compound, symmetry, case, method, longitudinal (P-wave) modulus fed into AMSET [GPa]
LiMoO2, P-1, -, strained cells' stresses (r2SCAN), 299
LiCu2TaTe4, P-42m, "temperature: 600, bands: hse06, carriers: holes, doping: 19", strained cells' stresses (r2SCAN+rVV10), 40